{"formula": "β-Ga2O3", "sg": "C2/m", "case": "Mg on Ga's site next to Mg on Ga's site, charge +1, spin 3/2, on the Ga site with 6 O at a mean 2.00 Å and the Ga site with 6 O at a mean 2.00 Å, about C1 symmetry, nucleus: Ga with 4 O at 1.81 to 1.91 Å, 3.63 Å from the atom with the most spin", "xc": "HSE06", "remark": "the isotropic part lacks core polarization", "⁶⁹Ga principal hyperfine coupling constant (smallest in magnitude) [MHz]": -25.4, "intermediate-magnitude principal value of the ⁶⁹Ga hyperfine tensor [MHz]": -27.1, "largest-magnitude principal value of the ⁶⁹Ga hyperfine tensor [MHz]": -28.2}
{"formula": "the aqueous oxidation of the Si-Si bond of SiHF2-SiH3 (a cluster model of silicon) by ClO⁻", "case": "3 further explicit waters, etchant at 1 mol/L, multistep oxidation", "xc": "DLPNO-CCSD(T)/CBS//B3LYP-D4 plus ωB97M-V/SMD solvation", "remark": "this method missed its lab check; the change with temperature is unreliable; another path, with a much lower barrier, may be taken instead; a deeper minimum may come first, from which it would be higher; rough, as its top isn't a saddle; only the oxidant's O transfer was searched, and its Cl transfer may be much faster", "log10 of the reaction rate per bond in 1/s from the Eyring equation at 80 °C with 1 M etchant": 5.2}
{"formula": "Sn_5 on clean Ge(100)-p(2×2) with buckled dimers", "case": "no reaction with the surface", "xc": "PBEsol", "remark": "the same calculation in r2SCAN+rVV10 missed its lab check; the flat form isn't level", "E(heaped or upright) − E(flat-lying) [eV]": 0.81}
{"formula": "hydroxylated w-ZnO(10-10) (3.0 terminal OH, 3.0 bridging OH and 3.0 H2O per nm²)", "case": "reaction O-H* + SiH3(NiPr2) → O-SiH3* + HNiPr2 (first ligand exchange), periodic surface cell, 1.34 nm²", "xc": "RPBE//r²SCAN+rVV10", "remark": "r2SCAN+rVV10 missed its lab check on barriers; a higher saddle may lie on the way; a lower path may exist; the saddle covers only a later part of the step; the saddle covers only part of the step; the saddle may be that of another motion", "ΔE‡_rev, largest rise from a minimum to a saddle [eV]": 0.45}
{"formula": "clean AlSb(110) surface", "case": "neutral C atom on Sb's site, periodic surface cell, 1.61 nm²", "xc": "RPBE//r²SCAN+rVV10", "remark": "r2SCAN+rVV10 missed its lab check", "ΔE_seg from layer 6 to the surface layer, negative when the atom prefers the surface layer [eV]": 0.26, "6th-to-2nd-layer segregation energy, negative when segregation is favoured [eV]": -0.31, "segregation energy, 6th atomic layer → 3rd atomic layer (negative = favourable) [eV]": 0.12, "E_seg, 6th → 4th layer (negative if favorable) [eV]": -0.06}
{"formula": "amorphous indium zinc oxide with an atomic In:Zn ratio of 5:1", "case": "In atom (bonded to 6 O; 2.65 Å from the defect) at interstitial H (charge -1; as a hydroxyl; nearest metals In at 2.6 Å, In at 3.0 Å, In at 3.0 Å, In at 3.3 Å and In at 3.3 Å)", "xc": "LAK on r²SCAN geometries", "remark": "such values missed their lab check, which had only other elements; a learned potential made the glass; the structure isn't a minimum in HSE06; it may ionize in a larger cell; metals trap two of the electrons, and in HSE06 such forms are almost never as stable as charge +1; includes a lasting rearrangement of the glass", "¹¹⁵In NMR quadrupolar coupling parameter C_Q [MHz]": 82}
{"formula": "wurtzite gallium mononitride", "case": "(Mg_Ga + Mn_Ga) complex, charge -1, spin 2, about Cs symmetry, nucleus: Ga with 4 N at 1.92 to 1.96 Å, 3.21 Å from the atom with the most spin, mean of 2 alike", "xc": "HSE06", "remark": "the isotropic part lacks core polarization", "gallium-69 contact hyperfine constant [MHz]": 10.4, "dipolar hyperfine coupling T(⁶⁹Ga) (A∥ = A_iso + 2T) [MHz]": 0.72}
{"formula": "the reaction SiHN(CH3)2* → N(CH3)2* + SiH* on Ni/Si-terminated NiSi(010) (axes b < a < c)", "xc": "rev-vdW-DF2", "remark": "this method missed its lab check", "reaction barrier measured from the adsorbed reactant [eV]": 0.31}
{"formula": "α-cristobalite SiO2(101) slab with single (Q3) silanols at a coverage of 4.9 nm⁻²", "case": "Si atom (in C4H12NO3Si; bonded to H, O and N, and to O of the surface) of the adsorbed product of the step O-SiH2(NHtBu)* + O3 → O-SiH(NHtBu)(OOOH)* (earlier: SiH2(NHtBu)2 binds at O-H and loses NHtBu as tBuNH2), surface coverage 0.61 nm⁻²", "xc": "PBEsol ΔSCF on r²SCAN+rVV10 geometries", "remark": "not checked against measurements; the product may have lower forms", "core-level Si 2p3/2 binding-energy shift (relative to Si bonded to 2 H and 2 N in gaseous SiH2(NHtBu)2) [eV]": 1.48}
{"formula": "amorphous gallium zinc oxide with an atomic Ga:Zn ratio of 1:2", "case": "Zn atom (bonded to 4 O; 3.94 Å from the defect) at an O vacancy holding one H (charge -1; as H on metal; the missing O was bonded to 4 Zn; nearest metals Zn at 1.8 Å, Zn at 1.8 Å, Zn at 2.0 Å, Zn at 2.2 Å and Ga at 3.1 Å)", "xc": "r2SCAN", "remark": "such values missed their lab check; a learned potential made the glass; it may ionize in a larger cell; metals trap two of the electrons, and in HSE06 such forms are almost never as stable as charge +1", "C_Q(⁶⁷Zn) [MHz]": -18.3, "η_Q": 0.53}
{"formula": "ruthenium interstitial in amorphous SrTiO3", "case": "charge state 0, ground-state site in each structural model, averaged over models", "xc": "r2SCAN", "remark": "a learned potential made the glass", "Bader charge on the Ru atom [e]": 0.46, "total spin magnetic moment [μB]": 0.0}
{"formula": "iridium", "sg": "#225", "case": "2D triangular Ir_6 cluster adsorbed on the (111) facet, 6×6 cell, unreconstructed, 1 ML high in bulk stacking, all edges B steps (triangular microfacets)", "xc": "PBEsol", "relaxation energy (unrelaxed minus relaxed) [eV]": 1.35, "average bond distance d_avg within the island [angstrom]": 2.574, "average height above the clean terrace [angstrom]": 2.10}